First-principles data

According to r2SCAN meta-GGA, InMg2AgS4 (space group Cm, #8) has a rigidity modulus of 17 GPa and a Young's modulus of 47 GPa.